Computed values

Compound; Case; Functional; Density of states N(E) averaged over approximately EF ± 0.2 eV [states/eV per atom]
Ta₂BP; film with its surfaces parallel to the (112̄0) planes, thickness: approx. 8 Å, indexing: ordered cell; revPBE; 0.549